Simulation summary

We ran DFT-PBEsol on monoclinic LaAlSeS (space group Pm) (remark: doubtful: the cell and its end members may not have kept one structure) and found that its mixing enthalpy with respect to Pmn21 LaAlSe$_{2}$ and Pmn21 LaAlS$_{2}$ is 17.09 meV per atom.